DFT results

Compound; Space group; Method; Result
Ag3BiCd2O6; C2/m; r²SCAN; ρ × λ (worst axis) 635 ×10⁻¹⁶ Ω m²
In2TeCl; Pmmn; r2SCAN+rVV10; ρ × λ (worst axis) 115 ×10⁻¹⁶ Ω m²
SmCu2Ge2; I4/mmm; r²SCAN; ρ × λ (worst axis) 17.5 ×10⁻¹⁶ Ω m²
Sc5Ni2Sb; I4/mcm; r²SCAN; "ρ × λ (worst axis) 34.6 ×10⁻¹⁶ Ω m²; current spin polarisation P 0.0 %"